Calculated properties

Formula, Space group, Functional, Remark, Energy of mixing from ScIr and ScRu in the Pm-3m structure [meV/atom]
Sc₂RuIr, P4/mmm, revTPSS, doubtful: it includes the strain energy of another functional's geometry, -41.65